Computed values

Q: What does PET-OMat-S (machine-learned potential) give for SnGeSTe [R3m]?
A: The shear modulus (Hill average) is 17.27 GPa, the Young's modulus (Hill average) is 43.49 GPa, the elastic constant C11 is 66.86 GPa, the elastic constant C12 is 21.59 GPa, the elastic constant C13 is 21.41 GPa and the elastic constant C33 is 30.13 GPa.

Task: estimate the PBE result for Sm₂Mn₁₇C₃ [R-3m, #166].
Answer: lattice constant a 8.624 Å and lattice constant c 12.51 Å

Q: What does PET-OMat-S+D3(BJ) (machine-learned potential) give for Ag₂BiSbS₄ [C2/m, #12]?
A: The volume is 21.0 Å³/atom.

Q: What does r2SCAN give for ordered Ge₀.₅Si₄.₅C₂ [Cm, #8] (under biaxial strain of +1.5% in the (100) plane)?
A: The longest distance from C to its first shell of neighbours is 2.078 Å and the strain normal to the (100) plane is -0.602 %.

Task: estimate the PBEsol result for Sc8AlInN10 [P4/m] (+1.5% shear strain between [110] and [001]).
Answer: mean distance to the nearest neighbour 2.175 Å, shortest distance from Sc to its first shell of neighbours 2.154 Å and longest distance from Sc to its first shell of neighbours 2.304 Å

Task: estimate the MACE-MPA-0 (machine-learned potential) result for NbMoCN [P3m1, #156] (remark: without LO-TO splitting).
Answer: highest zone-center phonon frequency 555 cm-1

Q: What does PBE+D3(BJ) give for Mo₂PS₂ [R-3m, #166]?
A: The volume is 15.8 Å³/atom.

Task: estimate the RPBE result for LiAg₂ [P-62m, #189] (-3.6% [1-100] uniaxial strain).
Answer: energy relative to the unstrained cell 4.019 meV/atom and uniaxial stress, positive in tension -1.852 GPa